hybrid DFT (HSE06) run on MgHg3SeTe3 (R3m), lattice parameters set to CdHg3SeTe3 values finished: calculated lowest direct bandgap = 0.655 eV
optB88-vdW run on Cu2InScSe3S (P1) finished: calculated lowest direct bandgap = 0.926 eV
DFT-PBEsol run on MgLaCu2 intermetallic (P63/mmc) finished: atomic volume = 19.9 A^3/atom
SG4 run on CsNaPH (P3m1), external pressure of 1 GPa finished: atomic volume = 24.8 A^3/atom
AM05 run on Nb4Mo intermetallic (I4/m), ε_biax = +1% in the (001) plane finished: density of electronic states g(E) within roughly 0.2 eV on either side of the Fermi level = 1.093 states/eV per atom, strain-induced change in total energy = 2.599 meV per atom, average in-plane stress (tensile positive) = 2.747 GPa
PET-OMat-S (machine-learned potential) run on PdPt5Ag2 (Immm), -1.6% uniaxial strain along [001] finished: atomic volume = 15.9 A^3/atom
hybrid DFT (HSE06) run on ordered Mg0.6Zn0.4O (R-3m), ε_biax = -1.6% in the (0001) plane finished: calculated lowest direct bandgap = 4.842 eV
r²SCAN+D3(BJ)-ATM run on Cu2InAlSe3S (P1) finished: hole conductivity effective mass (directional harmonic mean) = 0.436 m_0, E_mix (ref. Cu2InAlS4 and Cu2InAlSe4, both I-4) = 2.770 meV per atom
r²SCAN+D3(BJ) run on SrCaS2 (P4/mmm), +3% biaxial strain in the (001) plane, other dimensions held finished: strain-induced change in total energy = 19.17 meV per atom, average in-plane stress (tensile positive) = 3.850 GPa
hybrid DFT (HSE06) run on Mn2CoGa intermetallic (F-43m), ε_biax = +1.2% in the (001) plane finished: density of electronic states g(E) within roughly 0.2 eV on either side of the Fermi level = 0.302 states/eV per atom, spin polarization P close to the Fermi level = -18.92 %, largest on-site spin moment = 4.194 μB, strain-induced change in total energy = -7.005 meV per atom, average in-plane stress (tensile positive) = -0.775 GPa
DFT (r2SCAN) run on IrRhZnGa intermetallic (F-43m) finished: electron-phonon coupling constant λ = 0.111, electron mean free path (EMFP) at 300 K = 38.15 nm
hybrid DFT (HSE06) run on WMoCuAl9 intermetallic (P312) finished: calculated energy gap = 0.00 eV